DFT results

Calculations on MgCdHgSe3 in C222_1 (at the lattice parameters of MgCdHgS3) with HSE06 yield a computed Eg^dir of 2.268 eV.

Calculations on Sn3Ge3SeS3Te2 in P1 with PBEsol yield a volume of 24.3 Å³ per atom.